* B2 Co2 Y1 in #139: phonons alone in r2SCAN, at 300 K mean free path of electrons at 300 K in r2SCAN 12.3 nm
* La1 Ni1 Si3 in #107: phonons alone in r2SCAN, at 300 K mean free path of electrons at 300 K in r2SCAN 13.6 nm
* Hg2 Na1 in #191: phonons alone in r2SCAN, at 300 K mean free path of electrons at 300 K in r2SCAN 6.6 nm
* Cd1 In4 Lu1 Ni1 in #123: phonons alone in r2SCAN, at 300 K mean free path of electrons at 300 K in r2SCAN 14.8 nm
* K2 Li5 Sb2 in #164: phonons alone in r2SCAN, at 300 K mean free path of electrons at 300 K in r2SCAN 21.3 nm
* C3 Ta4 in #160: phonons alone in r2SCAN, at 300 K mean free path of electrons at 300 K in r2SCAN 8.8 nm
* K3Ba2Cu2 in P-6m2: phonons alone in r2SCAN, at 300 K mean free path of electrons at 300 K in r2SCAN 16.8 nm
* B2 Mn1 Ti2 in #127: phonons alone in r2SCAN, at 300 K mean free path of electrons at 300 K in r2SCAN 13.1 nm
* B10 Mg3 Ti2 in #191: phonons alone in r2SCAN, at 300 K mean free path of electrons at 300 K in r2SCAN 27.5 nm
* LiNi2Sn3 in P-6m2: phonons alone in r2SCAN, at 300 K mean free path of electrons at 300 K in r2SCAN 11.4 nm
* TaNbTc2 in Fm-3m: phonons alone in r2SCAN, at 300 K mean free path of electrons at 300 K in r2SCAN 39.0 nm
* Al2 B1 Ca1 Ru2 in #123: phonons alone in r2SCAN, at 300 K mean free path of electrons at 300 K in r2SCAN 8.8 nm
* Al1 Rb1 Si1 in #129: phonons alone in r2SCAN, at 300 K mean free path of electrons at 300 K in r2SCAN 8.2 nm
* Al1 Br3 Sc3 in #221: phonons alone in r2SCAN, at 300 K mean free path of electrons at 300 K in r2SCAN 12.8 nm
* Ca2 Mg1 Pd3 in #166: phonons alone in r2SCAN, at 300 K mean free path of electrons at 300 K in r2SCAN 20.6 nm
* ScZrN2 in P4/mmm: phonons alone in r2SCAN, at 300 K mean free path of electrons at 300 K in r2SCAN 10.7 nm
* Mo1 P4 V3 in #187: phonons alone in r2SCAN, at 300 K mean free path of electrons at 300 K in r2SCAN 8.1 nm
* Si1 Th1 Zn1 in #194: phonons alone in r2SCAN, at 300 K mean free path of electrons at 300 K in r2SCAN 19.1 nm
* Na1 P1 Pt1 in #198: phonons alone in r2SCAN, at 300 K mean free path of electrons at 300 K in r2SCAN 8.0 nm
* Al4 La1 Ni2 Zn1 in #71: phonons alone in r2SCAN, at 300 K mean free path of electrons at 300 K in r2SCAN 12.3 nm
* N1 Si1 Zr2 in #194: phonons alone in r2SCAN, at 300 K mean free path of electrons at 300 K in r2SCAN 4.2 nm
* Ti4AlGeC2 in P-6m2: phonons alone in r2SCAN, at 300 K mean free path of electrons at 300 K in r2SCAN 10.1 nm
* Br3 Ga1 Y3 in #221: phonons alone in r2SCAN, at 300 K mean free path of electrons at 300 K in r2SCAN 12.8 nm
* Ir1 Li3 Pd2 in #187: phonons alone in r2SCAN, at 300 K mean free path of electrons at 300 K in r2SCAN 23.2 nm
* breithauptite (NiSb) in #194: phonons alone in r2SCAN, at 300 K mean free path of electrons at 300 K in r2SCAN 13.0 nm
* SbTe2 in P-3m1: phonons alone in r2SCAN, at 300 K mean free path of electrons at 300 K in r2SCAN 4.2 nm
* zinc-blende PdH: phonons alone in r2SCAN, at 300 K mean free path of electrons at 300 K in r2SCAN 12.8 nm
* La2MgNi2 in P4/mbm: phonons alone in r2SCAN, at 300 K mean free path of electrons at 300 K in r2SCAN 2.8 nm
* Au2 Rb1 Sb2 Sr1 in #187: phonons alone in r2SCAN, at 300 K mean free path of electrons at 300 K in r2SCAN 9.2 nm
* Ca4Cu3IrN4 in Cmmm: phonons alone in r2SCAN, at 300 K mean free path of electrons at 300 K in r2SCAN 62.9 nm
* Rh3 Ti1 in #221: phonons alone in r2SCAN, at 300 K mean free path of electrons at 300 K in r2SCAN 7.1 nm
* Cu1 H1 Li2 in #166: phonons alone in r2SCAN, at 300 K mean free path of electrons at 300 K in r2SCAN 11.6 nm